First-principles data

| compound | system | method | remark | result |
|---|---|---|---|---|
| reaction HCOOH* → HCO* + OH* on Mo(110) precovered with 1.7 PhEt per nm² | 1.75 nm² cell, PhEt: ethylbenzene | harmonic transition-state theory on optB88-vdW//rev-vdW-DF2 | the same calculation in rev-vdW-DF2 missed its lab check on clean surfaces' barriers; the search may have missed a lower arrangement of the layer; any barrier to entering the layer is left out | log10 of the reactive sticking probability at 300 °C, assuming no blocking by the layer 0.0 |
| the reaction HCOOH* → HCO* + OH* on Rh(111) precovered with 3.0 CH2CHCH2 per nm² | 1.01 nm² cell | harmonic transition-state theory on RPBE//rev-vdW-DF2 | any barrier to entering the layer is left out | log10 of the reactive sticking probability at 300 °C, assuming no blocking by the layer -13.7 |
| reaction Ru(acac)3* → Ru(CH3C(O)CHC(CH2)O)(acac)2* + H* on Ru(0001) precovered with 3.8 NH per nm² | 1.59 nm² cell, acac: acetylacetonate | harmonic transition-state theory on optB88-vdW//rev-vdW-DF2 | the same calculation in rev-vdW-DF2 missed its lab check on clean surfaces' barriers; any barrier to entering the layer is left out; may be too fast, as any rise to the separated fragments isn't counted | log10 of the reactive sticking probability at 300 °C, assuming no blocking by the layer 0.0 |
| the reaction Al(hfac)I2* → AlI2* + hfac* on Al-terminated θ-CuAl2(001) | hfac: hexafluoroacetylacetonate | harmonic transition-state theory on RPBE//rev-vdW-DF2 | - | log10 γ at 300 °C, γ = reaction probability per gas-surface collision -2.2 |